Simulation summary

We ran optB86b-vdW on Bi2CdTe4 (R-3m, rhombohedral) and found that its volume is 32.7 Å³ per atom.
When LiFeTi2O6 (R3, rhombohedral) is calculated with r2SCAN+U, the largest atomic moment is 3.94 μB, the magnetisation is 0.00 T and the lead of parallel spins over the best other order is -2 meV per magnetic atom.
When Li3UO4 (Pm-3m, cubic) is calculated with r2SCAN+U, the largest atomic moment is 0.92 μB, the magnetisation is 0.00 T and the lead of parallel spins over the best other order is -13.4 meV per magnetic atom.
When Ta3Co2Ru4B6 (P1) is calculated with DFT (r2SCAN), the volume is 10.6 Å³ per atom.
We ran HSE06, of the electrons alone, at long wavelengths on RaSrPbF6 (Imm2, orthorhombic) and found that its birefringence is 0.008 and its refractive index is 1.560.
We ran r2SCAN+D4 on YBiO2Cl2 (P21/m) and found that its volume is 18.4 Å³ per atom.
We ran r2SCAN+rVV10, at 0 K, by one route on CsLaSnSe4 (P21) and found that its spontaneous polarisation is 9.5 μC/cm².
We ran hybrid DFT (HSE06) on LiCaSiPN4 (I-4, tetragonal) and found that its computed band gap is 6.19 eV.
When PdSiSe (P213) is calculated with DFT (r2SCAN), the electronic permittivity is 24.29.
When Zr3CdN (Pm-3m) is calculated with isotropic Eliashberg theory in PBEsol, the superconducting temperature by isotropic Eliashberg theory is 0.3 K.
When Tl2CuNbSe4 (C2) is calculated with hybrid DFT (HSE06), the volume is 29.8 Å³ per atom.
When TaHS2 (P63/mmc) (temperature: 300, bands: hse06, carriers: holes, doping: 19) is calculated with strained cells' stresses (r2SCAN+rVV10), the longitudinal modulus, as AMSET was given it is 103 GPa.